Compound; Symmetry; System; expt.; Theory; Remark; Result
GeTiO4; P2_1; -; -; SevenNet-0 (machine-learned potential); -; average volume per atom 21.4 Å³/atom
Tm2CoB4; Ibam; -; -; PBE; -; "lattice parameter a 7.630 Å; cell length b 10.43 Å; length of lattice vector c 5.041 Å"
HfSnSSe3; -; sheet, +3% biaxial strain in its plane; -; PBEsol; doubtful: the gap is so narrow that the bands may be crossed or inverted; calculated minimum direct band gap 0.569 eV
LaIrSi3; I4mm; -; -; PBEsol; doubtful: it includes the strain energy of another functional's geometry; E_f -0.91 eV per atom
rock-salt KCl; Fm-3m; -; band gap = 8.5 eV (NaCl structure, approximate value); r²SCAN; -; calculated band gap 5.83 eV
Au2PTe3I2; Pm; +2% biaxial strain in the (001) plane; -; PBE; -; "N(E) within ~0.2 eV of EF 0.353 states/eV per atom; energy relative to the unstrained structure 5.175 meV per atom; average in-plane stress (tensile positive) 1.348 GPa"
ZrSi2O6; C222; -; -; SevenNet-l3i5 (machine-learned potential); -; E_f -2.90 eV per atom
Li2TaOsO6; R3; -; -; MACE-MPA-0 (machine-learned potential); -; E_f -2.13 eV per atom
PbSi5C3Ge3; Pm; -; -; PET-OMat-S (machine-learned potential); without LO-TO splitting; highest Γ-point phonon frequency 801 1/cm
AlGe2TaO6; Fm-3m; at 8 GPa; -; PBE; -; calculated minimum direct band gap 2.026 eV
SiSH2; P4/mmm; -; -; PET-OMAD-S (machine-learned potential); -; average volume per atom 12.3 Å³/atom
MnSe; R-3m; at 2 GPa; -; BLYP; -; maximum site-projected spin moment 4.128 Bohr magnetons
Nb6WC2As5; P3m1; -; -; PET-OMAD-S (machine-learned potential); -; average volume per atom 15.1 Å³/atom
ZnAl2SiO6; P-3m1; at 3 GPa; -; PBE+D3(BJ); -; volume strain εV -3.796 %
2H-SnS2; P-3m1; +1.2% biaxial strain in the (0001) plane; -; PBE+D3(BJ); -; out-of-plane strain normal to (0001) -1.104 %
Cr2AlAs; P2_1; +3% biaxial strain in the (100) plane; -; PET-OMat-S (machine-learned potential); -; average volume per atom 14.5 Å³/atom